Simulation summary

triclinic InSi₁₈As₆ (P1, #1)
functional: r2SCAN
density ρ: 3.35 g/cm³
formation energy with respect to competing phases: 70 meV/atom
cohesive energy per atom: 4.16 eV per atom
total DOS at the Fermi energy: 0.21 per eV per atom

Ta5V16S40 (Pm)
functional: r2SCAN
density ρ: 4.30 g/cm³
formation energy with respect to competing phases: 12 meV/atom
cohesive energy per atom: 4.93 eV per atom

monoclinic NaSn₆Ge₂₄MoTe₃₂ (Cm, #8)
functional: r2SCAN+rVV10
density ρ: 6.11 g/cm³
cohesive energy per atom: 3.29 eV per atom
total DOS at the Fermi energy: 0.18 per eV per atom

Ba24Zr3TcO31F (P4mm)
functional: r2SCAN
density ρ: 5.56 g/cm³
formation energy with respect to competing phases: 86 meV/atom
cohesive energy per atom: 5.58 eV per atom

Co3Ga2Sn (P4/nmm)
functional: r2SCAN
density ρ: 8.27 g/cm³
cohesive energy per atom: 3.75 eV per atom
total DOS at the Fermi energy: 0.412 per eV per atom

orthorhombic Hg₄P₂Se₃ (P222₁, #17)
functional: r2SCAN
density ρ: 7.57 g/cm³
formation energy with respect to competing phases: 51 meV/atom
cohesive energy per atom: 1.93 eV per atom

orthorhombic SrCa₃Lu₈O₁₆ (Pmc2₁, #26)
functional: r2SCAN
density ρ: 8.28 g/cm³
formation energy with respect to competing phases: 26 meV/atom
cohesive energy per atom: 6.79 eV per atom

orthorhombic TiAl₂Si (Pmma, #51)
functional: r2SCAN
density ρ: 3.55 g/cm³
formation energy with respect to competing phases: 138 meV/atom
cohesive energy per atom: 4.43 eV per atom
total DOS at the Fermi energy: 0.48 per eV per atom

orthorhombic MgIr₅PtZnGa₄ (Imm2, #44)
functional: r2SCAN
density ρ: 15.14 g/cm³
formation energy with respect to competing phases: 27 meV/atom
cohesive energy per atom: 5.17 eV per atom
total DOS at the Fermi energy: 0.16 per eV per atom

orthorhombic Ba₂NiO₃ (Immm, #71)
functional: r2SCAN
density ρ: 6.40 g/cm³
formation energy with respect to competing phases: 40 meV/atom
cohesive energy per atom: 5.13 eV per atom

cubic PdSiTe (P2₁3, #198)
functional: r2SCAN
density ρ: 7.22 g/cm³
formation energy with respect to competing phases: 150 meV/atom
cohesive energy per atom: 3.93 eV per atom
total DOS at the Fermi energy: 0.14 per eV per atom

triclinic GdAg₇Mn₇InF₄₈ (P1, #1)
functional: r2SCAN+U
density ρ: 4.62 g/cm³
formation energy with respect to competing phases: 17 meV/atom

tetragonal AgHg₂InS₄ (I4̄2m, #121)
functional: r2SCAN
density ρ: 6.17 g/cm³
formation energy with respect to competing phases: 17 meV/atom
cohesive energy per atom: 2.64 eV per atom

monoclinic Li₄Sr₃Si₂N₆ (Cm, #8)
functional: r2SCAN
density ρ: 3.63 g/cm³
cohesive energy per atom: 4.33 eV per atom

SrCo7F16 (P1)
functional: r2SCAN+U
density ρ: 4.55 g/cm³

trigonal SbSeCl (P3m1, #156)
functional: r2SCAN+D4
density ρ: 4.61 g/cm³
formation energy with respect to competing phases: 43 meV/atom

α-BBO
functional: r2SCAN
density ρ: 3.72 g/cm³
cohesive energy per atom: 6.58 eV per atom
observed: BaB2O4 (β, R3c): density 3.85 g/cm³ (single crystal)

monoclinic Rh₂Ge₃O₉ (C2/c, #15)
functional: r2SCAN
density ρ: 6.82 g/cm³
formation energy with respect to competing phases: 105 meV/atom
cohesive energy per atom: 4.82 eV per atom

Mg2Fe3Ni9P7 (P-6)
functional: r2SCAN
density ρ: 6.40 g/cm³
formation energy with respect to competing phases: -35 meV/atom
cohesive energy per atom: 4.52 eV per atom
total DOS at the Fermi energy: 0.45 per eV per atom

orthorhombic Na₂PdSe₂ (Cmc2₁, #36)
functional: r2SCAN+rVV10
density ρ: 4.69 g/cm³
formation energy with respect to competing phases: -33 meV/atom
cohesive energy per atom: 3.36 eV per atom

triclinic KLiY₂Ge₂S₆ (P1̄, #2)
functional: r2SCAN+rVV10
density ρ: 3.21 g/cm³
formation energy with respect to competing phases: 95 meV/atom
cohesive energy per atom: 4.63 eV per atom

orthorhombic Ti₂MoN₄ (Cmmm, #65)
functional: r2SCAN
density ρ: 5.56 g/cm³
cohesive energy per atom: 6.02 eV per atom
total DOS at the Fermi energy: 0.38 per eV per atom

Hf2ZrO6 (P-31m)
functional: r2SCAN
density ρ: 8.06 g/cm³
formation energy with respect to competing phases: 146 meV/atom
cohesive energy per atom: 7.58 eV per atom

Cs2Cu2HgSeS2 (Pmma)
functional: r2SCAN+rVV10
density ρ: 4.37 g/cm³
cohesive energy per atom: 3.06 eV per atom

NaLaS2 (C2/m)
functional: r2SCAN
density ρ: 3.70 g/cm³
formation energy with respect to competing phases: 36 meV/atom
cohesive energy per atom: 4.82 eV per atom

EuCd7Zn8Te8Se8 (R3m)
functional: r2SCAN+rVV10
density ρ: 5.60 g/cm³
formation energy with respect to competing phases: 71 meV/atom
cohesive energy per atom: 2.79 eV per atom

cubic CoScS (F4̄3m, #216)
functional: r2SCAN
density ρ: 5.25 g/cm³
formation energy with respect to competing phases: 566 meV/atom
cohesive energy per atom: 4.73 eV per atom

Ni4GaGe3 (Pm)
functional: PBEsol
density ρ: 8.30 g/cm³
formation energy with respect to competing phases: 17 meV/atom
total DOS at the Fermi energy: 0.27 per eV per atom

tetragonal Sn₅Ge (P4₂/n, #86)
functional: r2SCAN
density ρ: 5.41 g/cm³
formation energy with respect to competing phases: 55 meV/atom
cohesive energy per atom: 3.31 eV per atom

monoclinic zirconium tritelluride (P2₁/m, #11)
functional: r2SCAN+D4
density ρ: 6.58 g/cm³
formation energy with respect to competing phases: -10 meV/atom
total DOS at the Fermi energy: 0.30 per eV per atom
observed: density 6970 kg/m³

monoclinic lanthanum disilicate (P2₁/c, #14)
functional: r2SCAN
density ρ: 4.64 g/cm³
cohesive energy per atom: 6.80 eV per atom
observed: La2Si2O7 (monoclinic, P21/c): density 4.85 g/cm³

triclinic vanadium dioxide (P1̄, #2)
functional: r2SCAN+U
density ρ: 4.02 g/cm³
formation energy with respect to competing phases: 8 meV/atom
observed: VO2 (monoclinic, P21/c): density 4.65 g/cm³ (X-ray density)